Simulation summary

diaspore (AlO₂H) was studied in r2SCAN, where its smallest commensurate supercell area on Si(001) with at most 2% strain equals 222 Å² and its strain ε at the optimal simple lattice match with Si(001) equals 12.5 %.